Computed values

monoclinic Sr₃Mg₂Zn₇(100) surface (C2/m, no. 12), 9.3 Å film by DFT-HSE06 → density of states within about 0.2 eV of the Fermi level 0.491 states/eV per atom
CrTi2MoN4 (P3m1) by OFR2 (remark: doubtful: the average over energy may be far from the value at the Fermi level itself, and can even change the other way) → density of states within about 0.2 eV of the Fermi level 0.636 states/eV per atom
AlB2-type ZrB₂(101̄1) surface (P6/mmm, no. 191), 6.5 Å film by r2SCAN+SOC → density of states within about 0.2 eV of the Fermi level 0.300 states/eV per atom
IrSn4 (P4/nbm) by TASK → density of states within about 0.2 eV of the Fermi level 0.278 states/eV per atom
tetragonal Hf₂RuSi₂(100) surface (P4/mbm, no. 127), 9.4 Å film by DFT-HSE06 → density of states within about 0.2 eV of the Fermi level 0.432 states/eV per atom
monoclinic Pt₂AgB (P2₁/m, no. 11) by DFT-r2SCAN → density of states within about 0.2 eV of the Fermi level 0.235 states/eV per atom
tetragonal LaTa₂Ru₃(110) surface (P4/mmm, no. 123), 6.6 Å film by TM → density of states within about 0.2 eV of the Fermi level 1.166 states/eV per atom
monoclinic Sr₂Pt₂In(100) surface (C2/c, no. 15), 14.9 Å film by r2SCAN+D3(BJ)-ATM → density of states within about 0.2 eV of the Fermi level 0.471 states/eV per atom
orthorhombic BaGa₂Ge₂(110) surface (Cmcm, no. 63), 12.2 Å film by r2SCAN+D3(BJ)+SOC → density of states within about 0.2 eV of the Fermi level 0.237 states/eV per atom
Ti2Si (P-62m), (10-10) surface, 5.9 Å film by GAM → density of states within about 0.2 eV of the Fermi level 1.672 states/eV per atom
tetragonal Ti₃W₂Zn(110) surface (P4/mmm, no. 123), 4.5 Å film by DFT-r2SCAN → density of states within about 0.2 eV of the Fermi level 1.389 states/eV per atom
HfAuAg, (110)-oriented film, about 8 Å thick by DFT-PBEsol → density of states within about 0.2 eV of the Fermi level 0.601 states/eV per atom
ScAlGe, (100)-oriented film, about 8 Å thick (on the ordered crystal's own axes), with Tl for the outermost Al by SCAN+rVV10 → density of states within about 0.2 eV of the Fermi level 0.487 states/eV per atom
rhombohedral Mg₅Zn(101̄0) surface (R32, no. 155), 9.2 Å film by MS1 → density of states within about 0.2 eV of the Fermi level 0.422 states/eV per atom
trigonal La₂Fe₃(101̄0) surface (P3̄m1, no. 164), 10.5 Å film by DFT-r2SCAN → density of states within about 0.2 eV of the Fermi level 0.854 states/eV per atom, spin polarisation near the Fermi level -22.18 %, largest spin moment on one atom 2.415 μB
ScIrGa2 (Cmcm) by DFT-HSE06 → density of states within about 0.2 eV of the Fermi level 0.472 states/eV per atom